DFT results

Crystal & Space group & Method & Result \\
\hline
TaCrNiB$_{2}$ & Imm2 & r2SCAN & mass density 10.49 g/cm³; formation energy with respect to competing phases 57 meV atom⁻¹; cohesive energy (E$_{coh}$) 6.21 eV atom⁻¹; Fermi-level density of states 0.23 per eV per atom \\
Cs$_{2}$InGaTe$_{4}$ & C2/c & r2SCAN+rVV10 & net magnetization 0.00 μ_B/atom \\
Mg4SiS6 & Cc & r2SCAN & shear modulus μ 21 GPa; Young's modulus (Y) 54 GPa \\
tetragonal RuOsGa2Al2 & #99 & r2SCAN, with independent particles & extinction coefficient κ of the film at a wavelength of 365 nm 2.48; thin-film refractive index (n) at λ = 365 nm 4.25 \\